Calculated properties

At the HSE06 level, rhombohedral Ag₁₂CuAu₃Te₆S₂ (R32) shows a computed minimum direct energy gap of 0.76 eV.
According to r2SCAN+rVV10, Bi2PN (P1) has a mean atomic volume of 25 Å3/atom.
According to r2SCAN+rVV10, the (10-13) surface of Mg2SiO3(OH)2 (P31m) (remark: may be polar) has a surface energy γ of 1.8 J m⁻².
At the r2SCAN level, rhombohedral Cu₆WO₆F₆ (R3̄) shows a mean atomic volume of 11 Å3/atom.
At the r2SCAN level, tetragonal Ti₃MnC (P4/nmm) shows a density of 5.03 g/cm³, a crystal binding energy relative to isolated atoms of 5.32 eV/atom and a density of states at the Fermi energy of 0.774 per eV per atom.
According to r2SCAN, the (100) surface of Tc3Mn4Os (Pm) has a surface energy γ of 2.4 J m⁻².
At the r2SCAN level, triclinic AgZrO₃ (P1̄) shows a mean atomic volume of 14 Å3/atom.
According to r2SCAN+U, BaV6O16 (P-1) has a formation energy per atom of -2.4 eV/atom.
According to r2SCAN+rVV10, triclinic BeSnBi₂ (P1̄) has a density of 8.00 g/cm³, a decomposition energy ΔEd (compound minus competing phases) of 81 meV atom⁻¹, a crystal binding energy relative to isolated atoms of 3.03 eV/atom and a density of states at the Fermi energy of 0.15 per eV per atom.
According to r2SCAN, Zr2AuIn2 (Pbam) has a density of 9.59 g/cm³, a decomposition energy ΔEd (compound minus competing phases) of 49 meV atom⁻¹, a crystal binding energy relative to isolated atoms of 4.41 eV/atom and a density of states at the Fermi energy of 0.48 per eV per atom.
According to r2SCAN, tetragonal Fe₂CoB₂ (P4/mbm) has a density of 7.39 g/cm³, a decomposition energy ΔEd (compound minus competing phases) of 25 meV atom⁻¹, a crystal binding energy relative to isolated atoms of 5.51 eV/atom and a density of states at the Fermi energy of 0.51 per eV per atom.
According to r2SCAN, monoclinic BaGa₃SbO₅ (C2) has a magnetic moment per atom of 0.0 μB/atom.